First-principles data

[hybrid DFT (HSE06)] Na4RaP2 (R-3m), -3% uniaxial strain along [1-100]: wavenumber of the lowest-lying optical phonon at the Brillouin zone centre (negative if imaginary) = 53.50 cm-1
[MACE-MPA-0 (machine-learned potential)] Zr₂NaPTe₂ (R3̄m, no. 166): wavenumber of the lowest-lying optical phonon at the Brillouin zone centre (negative if imaginary) = 73.17 cm-1
[DFT-PBEsol] Sn₂AuIn₂ (P3m1, no. 156): wavenumber of the lowest-lying optical phonon at the Brillouin zone centre (negative if imaginary) = 51.36 cm-1, phonon-induced electrical resistivity parallel to the basal plane at 300 K = 17.69 uOhm cm, phonon contribution to the c-axis resistivity at 300 K = 18.91 uOhm cm, electron-phonon interaction constant lambda = 0.752, electron MFP at 300 K = 6.670 nm
[SevenNet-0 (machine-learned potential)] Na₃SeO₄F (P4̄3m, no. 215): wavenumber of the lowest-lying optical phonon at the Brillouin zone centre (negative if imaginary) = 103.0 cm-1